First-principles data

At the PBEsol level, wurtzite-type AlN containing Si at 18.8% of cation sites and charge-balancing cation vacancies at 6.25% of cation sites (stress-free, one quasi-random Al36Si9N48 cell, uniform polarization reversal through the layered hexagonal structure) (remark: not checked against measurements) shows a polarization reversal barrier of 192.9 meV per formula unit, a total energy change on polarization reversal with the dopant configuration frozen of 12.0 meV per formula unit and a half of the polarisation reversal 2P_s along the c-axis of 137.7 μC/cm2. According to HSE06 on r²SCAN+rVV10 geometries, polar orthorhombic (Pca21) ZrO2 with Gd on 3.12% of the cation sites and F on 1.56% of the anion sites (stress-free, one quasi-random Zr31GdO63F cell, lowest unconstrained path found for polarization reversal in 32 formula units) (remark: not checked against measurements; its saddle is one of uniform reversal) has a polarization reversal barrier of 38.3 meV per formula unit. At the r²SCAN+rVV10 level, polar orthorhombic (Pca21) HfO2 with Ce on 6.25% of the cation sites ((001) film at +2% biaxial strain, one quasi-random Hf30Ce2O64 cell, uniform polarization reversal with oxygen crossing the cation planes, through Pbcm) (remark: not checked against measurements) shows a polarization reversal barrier of 168.6 meV per formula unit, a total energy change on polarization reversal with the dopant configuration frozen of -0.1 meV per formula unit and a half of the polarisation reversal 2P_s along the c-axis of 71.8 μC/cm2. At the r2SCAN level, polar orthorhombic (Pca21) Hf0.5Zr0.5O2 with Ca on 3.12% of the cation sites and compensating vacancies on 1.56% of the O sites ((111) film at 0% biaxial strain, one quasi-random Zr16Hf15CaO63 cell, uniform polarization reversal with oxygen crossing the cation planes, through Pbcm) (remark: not checked against measurements) shows a polarization reversal barrier of 162.4 meV per formula unit, a total energy change on polarization reversal with the dopant configuration frozen of 0.8 meV per formula unit and a half of the polarisation reversal 2P_s along the c-axis of 67.1 μC/cm2. At the r²SCAN+rVV10 level, ferroelectric orthorhombic (Pca2_1) Hf$_{0.25}$Zr$_{0.75}$O$_2$ with 1.56% uncompensated oxygen vacancies (per O site) (stress-free, one quasi-random Zr24Hf8O63 cell, uniform polarization reversal through the tetragonal structure) (remark: not checked against measurements) shows a polarization reversal barrier of 50.9 meV per formula unit, a total energy change on polarization reversal with the dopant configuration frozen of 0.8 meV per formula unit and a half of the polarisation reversal 2P_s along the c-axis of 54.8 μC/cm2. At the r²SCAN+rVV10 level, wurtzite-type GaN containing Si at 12.5% of cation sites and charge-balancing cation vacancies at 4.17% of cation sites (stress-free, one quasi-random Ga40Si6N48 cell, lowest unconstrained path found for polarization reversal in 48 formula units) (remark: not checked against measurements) shows a polarization reversal barrier of 100.3 meV per formula unit. According to r2SCAN, charge-compensated La/Sc co-doped polar orthorhombic Hf$_{0.5}$Zr$_{0.5}$O$_2$ (Pca2_1) with La on 3.12% and Sc on 3.12% of cation sites and vacancies on 1.56% of O sites (stress-free, one quasi-random Hf15Zr15LaScO63 cell, uniform polarization reversal through the tetragonal structure) (remark: not checked against measurements; the tetragonal structure is distorted) has a polarization reversal barrier of 53.0 meV per formula unit, a total energy change on polarization reversal with the dopant configuration frozen of 24.9 meV per formula unit and a half of the polarisation reversal 2P_s along the c-axis of 46.8 μC/cm2. At the PBEsol level, polar orthorhombic (Pca21) ZrO2 with Al on 6.25% of the cation sites, Ce on 3.12% of the cation sites and compensating vacancies on 1.56% of the O sites (stress-free, one quasi-random Zr29Al2CeO63 cell, uniform polarization reversal with the polar and spacer layers swapping roles) (remark: not checked against measurements) shows a polarization reversal barrier of 29.9 meV per formula unit, a total energy change on polarization reversal with the dopant configuration frozen of 16.7 meV per formula unit and a half of the polarisation reversal 2P_s along the c-axis of 45.5 μC/cm2. At the PBEsol level, Lu-substituted polar orthorhombic ZrO$_2$ with Lu on 6.25% of cation sites and 1.56% of the O sites vacant to compensate it (stress-free, one quasi-random Zr30Lu2O63 cell, uniform polarization reversal with the polar and spacer layers swapping roles) (remark: not checked against measurements) shows a polarization reversal barrier of 33.9 meV per formula unit, a total energy change on polarization reversal with the dopant configuration frozen of 14.4 meV per formula unit and a half of the polarisation reversal 2P_s along the c-axis of 49.1 μC/cm2. At the PBEsol level, Ba-substituted polar orthorhombic HfO$_2$ with Ba on 3.12% of cation sites and 1.56% of the O sites vacant to compensate it ((001) film at -2% biaxial strain, one quasi-random Hf31BaO63 cell, uniform polarization reversal with the polar and spacer layers swapping roles) (remark: not checked against measurements) shows a polarization reversal barrier of 92.1 meV per formula unit, a total energy change on polarization reversal with the dopant configuration frozen of 36.9 meV per formula unit and a half of the polarisation reversal 2P_s along the c-axis of 55.7 μC/cm2. According to HSE06 on r²SCAN+rVV10 geometries, wurtzite GaN with B on 16.7% of the cation sites ((0001) film at 0% biaxial strain, one quasi-random Ga40B8N48 cell, lowest unconstrained path found for polarization reversal in 48 formula units) (remark: not checked against measurements) has a polarization reversal barrier of 102.0 meV per formula unit. According to LDA, wurtzite-type Zn$_{0.67}$Mg$_{0.33}$O containing Ge at 2.08% of cation sites and charge-balancing cation vacancies at 2.08% of cation sites (stress-free, one quasi-random Zn30Mg16GeO48 cell, lowest unconstrained path found for polarization reversal in 48 formula units) (remark: not checked against measurements) has a polarization reversal barrier of 35.2 meV per formula unit.